AsH3 on Si(100)-(2×1) where every dimer carries one OH on one atom and one H on the other, the OH always on the same side of the row (non-dissociative adsorption, θ = 0.85 nm⁻²) was studied in HSE06-D3//r²SCAN+rVV10 (remark: not checked against measurements), where its binding energy to the surface (negative if bound) equals -0.37 eV.
Within r²SCAN+rVV10//rev-vdW-DF2, Ti(CH3CH(CH3)O)4 adsorbed on Al-terminated Al3Ti(110) precovered with 5.9 CH3 per nm² (A = 1.87 nm²) (remark: the same calculation in rev-vdW-DF2 missed its lab check on clean surfaces; an adsorbed state may be short-lived) is found to have a ΔE_ads (negative for stable adsorption) of -0.80 eV.
Within rev-vdW-DF2//r²SCAN+rVV10, AlEt3 adsorbed on β-Si3N4(0001) with 6.0 F and 6.0 NH per nm² (non-dissociative adsorption, θ = 0.67 nm⁻²) (remark: not checked against measurements; counts from the monomer, though the vapour can be largely dimers; at best metastable, as a reacted form is lower in r2SCAN+rVV10) is found to have a binding energy to the surface (negative if bound) of -0.71 eV.
MeCHO adsorbed on Si0.5Ge0.5(100)-(2×1), with one H on each dimer atom (non-dissociative adsorption, θ = 0.82 nm⁻²) was studied in RPBE-D3//r²SCAN+rVV10 (remark: not checked against measurements; one random arrangement of the alloy; at best metastable, as a reacted form is lower in r2SCAN+rVV10), where its binding energy to the surface (negative if bound) equals -0.24 eV.